Simulation summary

At the r²SCAN+U level, Ba₂MnPdO₆ (R3̄m) shows a mean Bader charge (Ba) of 1.62 e, a mean Bader charge (Mn) of 1.97 e, a mean Bader charge (Pd) of 1.43 e and a mean Bader charge (O) of -1.11 e.
At the r2SCAN level, Sc₂MnIr₅B₂ (P4/mbm) shows a mean Bader charge (Sc) of 1.69 e, a mean Bader charge (Mn) of 0.88 e, a mean Bader charge (Ir) of -0.89 e and a mean Bader charge (B) of 0.09 e.
According to r2SCAN, La₃CuZn₂ (P4/mmm) has a mean Bader charge (La) of 1.15 e, a mean Bader charge (Cu) of -1.25 e and a mean Bader charge (Zn) of -1.10 e.
According to r2SCAN, Ra₂HIO₆ (Cm) has a mean Bader charge (Ra) of 1.68 e, a mean Bader charge (H) of 0.58 e, a mean Bader charge (I) of 3.52 e and a mean Bader charge (O) of -1.24 e.
According to r²SCAN+U, KNi₃AlSi₃O₁₀(OH)₂ (P1) has a mean Bader charge (K) of 0.90 e, a mean Bader charge (Ni) of 1.37 e, a mean Bader charge (Al) of 2.57 e, a mean Bader charge (H) of 0.55 e, a mean Bader charge (Si) of 3.33 e and a mean Bader charge (O) of -1.55 e.
At the r²SCAN+U+rVV10 level, NiTeF₂ (R3̄m) shows a mean Bader charge (Ni) of 1.48 e, a mean Bader charge (Te) of 0.02 e and a mean Bader charge (F) of -0.75 e.
At the r²SCAN+rVV10 level, C20H24 (R-3) shows a mean Bader charge (C) of -0.05 e and a mean Bader charge (H) of 0.04 e.
At the r2SCAN level, Heusler Cu₂HfAl shows a mean Bader charge (Cu) of -1.24 e, a mean Bader charge (Hf) of 1.48 e and a mean Bader charge (Al) of 1.00 e.
According to r2SCAN, IrGe2 (I4/mcm) has a mean Bader charge (Ir) of -0.82 e and a mean Bader charge (Ge) of 0.41 e.
At the r2SCAN level, Sr₅Ga₆ (Cmmm) shows a mean Bader charge (Sr) of 1.31 e and a mean Bader charge (Ga) of -1.09 e.
At the r²SCAN+rVV10 level, PdTeSe₃ (P1̄) shows a mean Bader charge (Pd) of 0.25 e, a mean Bader charge (Te) of 0.38 e and a mean Bader charge (Se) of -0.21 e.
According to r2SCAN, PdCu₈ (I4/mmm) has a mean Bader charge (Pd) of -0.41 e and a mean Bader charge (Cu) of 0.05 e.